First-principles data

CsHIF7 (No. 2) / DFT (r2SCAN) / electric field gradient (EFG) V_zz at cesium nuclei 3.61 ×10²¹ V/m² / cesium electric field gradient (EFG) asymmetry parameter 0.44 / Cs NQCC (absolute value) 0.299 MHz / highest zero-field quadrupole resonance frequency of the Cs nuclei 0.063 MHz / electric field gradient (EFG) V_zz at hydrogen nuclei 2.03 ×10²¹ V/m² / hydrogen electric field gradient (EFG) asymmetry parameter 0.01